Simulation summary

Formula; Symmetry; System; Theory; Remark; Result
Rh2Pd7; P-31m; neutral palladium-on-rhodium antisite (Pd(Rh)), supercell of 27 atoms; PBEsol; -; density of states within about 0.4 eV of the Fermi level 1.713 states/eV per atom
ErS; Fm-3m; -; r2SCAN+SOC; not the ground state; "density of states within about 0.4 eV of the Fermi level 0.945 states/eV per atom; largest spin moment on one atom 2.398 μB; largest orbital moment on one atom, in size 1.800 μB"
VWAl; P3m1; (11-20) surface, 10.8 Å film; r²SCAN; -; work function 4.59 eV
RuIrNi2Al4(11-20); R-3m; 4.1-Å-thick slab; PBEsol; -; work function 4.83 eV
Ba2SnBi2(001); Immm; 5.1-Å-thick slab; mBEEF; -; work function 1.94 eV
ScCu2O4; C2/c; La substituting for Sc, 1 in 4; HSE06; -; substitution energy 0.10 eV
ZrSnO4(100); I-4m2; 5.9-Å-thick slab; LDA; doubtful: it includes the strain energy of another functional's geometry; surface energy 1.16 J/m2
AgInS2O8; C2/m; -; PBEsol; -; energy of formation -1.33 eV/atom
Hf2ZrNbN4(11-20); P-6m2; 4.6-Å-thick slab; HSE06; -; density of states within about 0.2 eV of the Fermi level 0.522 states/eV per atom
NiAuSn6; C2/m; lead-for-tin substitution (Pb(Sn)) (site 3 of 4), substitution level 1/24; AM05; doubtful; density of states within about 0.4 eV of the Fermi level 0.473 states/eV per atom
SrIn8; I4/mmm; neutral Sr-on-In antisite (next to 11 In and 1 Sr), 27-atom cell, In-rich; LDA; doubtful: it includes the strain energy of another functional's geometry; defect formation energy 0.37 eV
Pt3Cu2; R-3m; neutral platinum-on-copper antisite (Pt(Cu)), 35-site supercell, μ_Cu at the Cu-rich limit; r²SCAN; -; defect formation energy 0.50 eV
BaMo2F8; Immm; -; HSEsol; not the ground state; calculated band gap 3.33 eV
CrGe; P6/mmm; -; PET-OMat-S (machine-learned potential); -; volume 15.1 Å³/atom
V2Ni3; Cmcm; (001) surface, 8.2 Å film; r2SCAN+rVV10; -; work function 4.81 eV
pyrite-type FeTe2(001); -; 6.2-Å-thick slab; r2SCAN+rVV10; -; ionization energy 4.92 eV
PtAgCu3; I4mm; neutral platinum-on-copper antisite (Pt(Cu)) (next to 9 Cu and 4 Pt), supercell of 25 atoms; PBEsol; -; density of states within about 0.4 eV of the Fermi level 0.458 states/eV per atom
Si4Sn3Ge; P-43m; -; r²SCAN; -; lattice constant a 5.899 Å
4H(a)-TaSe2; -; strontium-for-tantalum substitution (Sr(Ta)) (site 3 of 3), substitution level 1/16; rev-vdW-DF2; -; density of states within about 0.4 eV of the Fermi level 0.630 states/eV per atom
Sr2Cu4SnGe3; P-4m2; neutral copper-on-tin antisite (Cu(Sn)), supercell of 40 atoms; r²SCAN; -; "mean outward shift of the defect site's first shell of neighbours -0.066 Å; largest shift of a host atom 0.170 Å"
CoCu2Al4; R-3m; (11-20) surface, 6.9 Å film; r²SCAN; -; surface energy 1.39 J/m2
ZrTi2N3; P-3m1; P substituting for N (site 4 of 4), 1 in 24; HSE06; -; density of states within about 0.4 eV of the Fermi level 0.301 states/eV per atom
MgCdSSe; P3m1; antimony-for-sulfur substitution (Sb(S)) (next to 3 Cd and 1 Mg), substitution level 1/8; HSE06; doubtful: it includes the strain energy of another functional's geometry; substitution energy 3.15 eV
Ti4CrN5; R-3m; neutral Cr vacancy, 40-atom cell; HSEsol; -; "net spin moment of the cell 7.204 μB; largest spin moment on one atom 2.351 μB"